DFT results

At the PET-MAD-S 1.6 (machine-learned potential) level, La3AuGa2 in P4/mmm shows a min. optical phonon freq. at Γ (imag. as negative) of 43.66 cm^-1.
According to r2SCAN, a neutral N vacancy (4-fold site) in LaCoN3 in P-1 (30-atom cell) has a mean outward relaxation of the nearest neighbours around the defect of -0.227 Å and a displacement d$_{max}$ of the most displaced host atom of 0.467 Å.
According to r2SCAN, an Ir substitutional on Ni in L12 PtNi$_3$ (1 in 24) (remark: doubtful: two programs disagree under PBEsol) has a total magnetization of the cell of 22.26 μ_B.
At the PBEsol level, Pb$_2$TiSnO$_6$ in P4/mmm, no. 123 shows a ΔE$_f$ of -1.89 eV atom⁻¹.
According to r²SCAN+D3(BJ), Ta$_3$MoS$_6$Se$_2$ in Imm2, no. 44 has a cell parameter a of 3.321 Å, a unit-cell parameter b of 24.54 Å and a length of lattice vector c of 5.756 Å.
According to HSE12, the (110) surface of Sr2CdSb2 in Cmc21 (9.1 Å film) has an E$_{vac}$ − E$_{VBM}$ of 3.49 eV.
At the PBEsol level, neutral interstitial Au in PdAu$_3$Al in C2/m, no. 12 (30-atom cell, from the pure elements) shows an E$_{form}$ of 2.64 eV.
At the vdW-DF2 level, a neutral Nb vacancy (next to 13 Nb and 1 V) in Nb7V in I4/mmm (32-atom cell, V-rich) (remark: doubtful: it includes the strain energy of another functional's geometry) shows an E$_{form}$ of 1.76 eV.
According to optB86b-vdW, the (1 1 0) surface of Sr$_2$AgBi in Fm$\bar{3}$m, no. 225 (14.0 Å film) (remark: doubtful: it includes the strain energy of another functional's geometry) has a surface energy per unit area of 0.64 J/m^2.
At the r²SCAN+D4 level, the (1 1 0) surface of Na$_5$Cl$_4$Br in C2/m, no. 12 (15.1 Å film) shows an EA of 1.52 eV.
According to HSE06, the (1 0 0) surface of PtNi$_2$Ga in I$\bar{4}$m2, no. 119 (5.6 Å film) has a mean density of states in a window of roughly ±0.2 eV centred on E$_F$ of 0.482 states/eV per atom.
At the WC level, a neutral Zn monovacancy (next to 10 Zn) in YNiZn$_{11}$ in P$\bar{1}$, no. 2 (26-atom cell, from the pure elements) (remark: doubtful: it includes the strain energy of another functional's geometry) shows an E$_{form}$ of 1.39 eV.